We ran DD-RSH-CAM on an Ir_Si center in β-Si₃N₄ [P6₃/m] and found that its zero phonon line (electron capture at charge 0) is 3.66 eV, its relaxation energy (electron capture at charge 0) is 0.79 eV, its mean phonon energy (electron capture at charge 0) is 107 meV, its lower bound on the Huang Rhys factor (electron capture at charge 0) is 7.3, its classical barrier to nonradiative capture (electron capture at charge 0) is 2.63 eV and its emission peak if radiative (electron capture at charge 0) is 2.88 eV.